DFT results

r²SCAN on HSE06 geometries run on alpha-quartz silicon(IV) oxide [P3₂21, #154], nearest-neighbor N_O–Naᵢ pair, charge -1, spin 1/2, about C1 symmetry, nucleus: O with 2 Si at 1.59 to 1.66 Å, 1.66 Å from the atom with the most spin (remark: this charge is never the stable one) finished: ¹⁷O CQ = -5.13 MHz, Voronoi spin population of the atom = 0.014 electrons
r²SCAN+rVV10 on r²SCAN geometries run on F-substituted a-HfO₂ that started with 6.7 OH per nm², with 3.3 F per nm² replacing OH, recoil ejection of HfF2 from the surface, outward normal recoil on the HfF₂ moiety as a whole, bridging ligands shared with neighbours included, surface coordination 4 Hf-O/1 F-Hf, Hf 1.91 Å down from the highest atom, 1.19 nm² surface cell, 0 K (remark: not checked against measurements; a learned potential made the glass) finished: rigid separation energy of neutral HfF₂ from the surface (no atoms relaxed) = 17.11 eV